PBEsol gives Zn3CuMg in #1 a ρ_calc of 6.52 g/cm3 and a DOS at E_F of 0.26 per eV per atom.
r2SCAN predicts that Ti2CaTe5 in #13 has a ρ_calc of 5.07 g/cm3, a ΔE vs. competing phases of 58 meV atom⁻¹, a cohesion energy of 3.89 eV atom⁻¹ and a DOS at E_F of 0.21 per eV per atom.
G0W0@HSE06 gives TlAgF4 in I41/a a lowest direct QP gap from one-shot GW starting from HSE06 of 2.24 eV and an E_g^dir − E_g (HSE06+G0W0) of 0.00 eV.
r2SCAN predicts that RuCu5O4 in #47 has a ρ_calc of 5.01 g/cm3, a ΔE vs. competing phases of 247 meV atom⁻¹, a cohesion energy of 4.13 eV atom⁻¹ and a DOS at E_F of 0.20 per eV per atom.
r2SCAN gives YAu3O6 in R-3m a calculated bandgap energy of 1.72 eV.
r2SCAN+rVV10 predicts that HfInYTe5 in #143 has a ρ_calc of 6.15 g/cm3, a ΔE vs. competing phases of 49 meV atom⁻¹, a cohesion energy of 4.25 eV atom⁻¹ and a DOS at E_F of 0.12 per eV per atom.
r2SCAN+U gives V4Mn3LaO12 in #204 an E_form of -2.57 eV atom⁻¹.
r2SCAN+rVV10 gives WIrAu2Se6 in #193 a net magnetization of 0.00 μ_B/atom.
r2SCAN+rVV10 predicts that BiSnCdAuSr2 in #156 has a V/N of 28.3 Å³ per atom.
r2SCAN predicts that CaCO3 in #14 has a shear modulus μ of 55 GPa and a tensile modulus of 141 GPa. In the lab, CaCO3 (calcite, R-3c) shows a shear modulus of 32 GPa (298 K, polycrystalline average) and a Young's modulus of 84.3 GPa.
r2SCAN predicts that ZnCu2O2 in #29 has a ρ_calc of 6.14 g/cm3, a cohesion energy of 3.89 eV atom⁻¹ and a DOS at E_F of 0.021 per eV per atom.
r2SCAN predicts that the (1 0 0) surface of Ga2Te3 in #44 has a γ_surf of 0.29 J m⁻².
r2SCAN+rVV10 predicts that Nb4S5 in #36 has a ρ_calc of 5.72 g/cm3, a ΔE vs. competing phases of 97 meV atom⁻¹, a cohesion energy of 5.90 eV atom⁻¹ and a DOS at E_F of 0.34 per eV per atom.
r2SCAN predicts that Ga3ScO6 in #10 has a V/N of 11.1 Å³ per atom.
HSE06 gives RbKAgO4N in #29 a calculated bandgap energy of 2.16 eV.
r2SCAN predicts that Gd3O4 in #12 has a V/N of 15.6 Å³ per atom.
r2SCAN predicts that CuTa2B2 in #13 has a net magnetization of 0.00 μ_B/atom.
r2SCAN predicts that Ni4NaO8 in #12 (remark: the magnetic order is undecided) has a min(E_non-FM) − E_FM of 4 meV per magnetic atom.
r2SCAN predicts that Mo2Zr2Si in #12 has a ρ_calc of 7.52 g/cm3, a ΔE vs. competing phases of 146 meV atom⁻¹, a cohesion energy of 5.84 eV atom⁻¹ and a DOS at E_F of 0.73 per eV per atom.
r2SCAN+rVV10 predicts that TcCCl7 in #2 has an E_form of -0.65 eV atom⁻¹.
the RPA on the spins' coupling (on r2SCAN+U's orbitals) gives Ba2MnO3 in C2/c a RPA ferromagnetic stabilization energy of -97 meV per magnetic atom.
r2SCAN gives Ir2FeMn3 in #1 a V/N of 13.7 Å³ per atom.
r2SCAN gives NbAl3O6 in #63 a net magnetization of 0.00 μ_B/atom.
PBEsol gives IrCr8C7 in #187 a net magnetization of 0.00 μ_B/atom.